HSE06 ΔSCF on r2SCAN geometries run on 4H-SiC (P63mc), (Be_Si–H_i) defect complex, 4H polytype, charge -1, on the Si site with 4 C at 1.89 to 1.90 Å, atom: Be with 1 H at 1.57 Å and 3 C at 1.79 to 1.80 Å, part of the defect (remark: such values missed their lab check, which had only other elements) finished: Be 1s binding energy minus that of beryllium substituting for silicon in charge state -2 = 1.01 eV